## Pb-doped Si3Ge (P-4m2, 3.12% of Ge sites substituted, 3.8×10²⁰ cm⁻³), ordered alloy, neutral dopants in a periodic supercell, undoped r2SCAN lattice parameters, without SOC
TASK on r2SCAN geometries results
remark: not checked against measurements
energy of the conduction valley at 0.33 of the way from Γ to Z relative to the band edge in the undoped host: 0.254 eV
doping-induced change in the separation from the CB minimum of the conduction valley at 0.33 along Γ→Z: 0.027 eV